According to RPBE ΔSCF on r²SCAN+rVV10 geometries, a surface Ru atom (bonded to H and 9 Ru, and to Si of the adsorbate; 1.1 Å below the adsorbate-free surface's top heavy atom; one of 3 alike) beside reacted trisilylamine (split into H4NSi3 (on O and Ru) and 5 × H (on Ru)) on Ru(0001)-(2×2) with 0.25 ML of O in hcp sites (coverage 0.99 per nm²) (remark: its lab check passed, but had no case like this; other products may be lower) has a Ru 3d5/2 binding energy (referenced to the Fermi level, calibrated to one measured line) of 279.75 eV and a Ru 3d5/2 core-level shift with respect to the substrate line of -0.24 eV.

At the RPBE ΔSCF on r²SCAN+rVV10 geometries level, a surface Ru atom (bonded to 6 Al and 4 Ru, and to O and Mo of the adsorbate; 0.1 Å below the adsorbate-free surface's top heavy atom) beside reacted MoO2Cl2 (split into Cl2MoO (on Al and Ru) and O (on Al and Ru)) on RuAl(110) (clean surface) (coverage 1.00 per nm²) (remark: its lab check passed, but had no case like this; its calibration, in a metal, may not carry over; other products may be lower) shows a Ru 3d5/2 binding energy (referenced to the Fermi level, calibrated to one measured line) of 279.51 eV.